Simulation summary

Si(001)-(2×1):H surface, band of the Si-H stretch of SiH2 bonded to two Si (4 modes per cell) at the reacting site before the step H* + H* → H2(g) (with one atom from each of two neighbouring top atoms that aren't dimerised (SiH-H and SiH-H); each site atom also has an outer H), slab model with a cell area of 2.4 nm² / r2SCAN+rVV10 (remark: not checked against measurements) / out-of-plane IR intensity per cell: 26 km/mol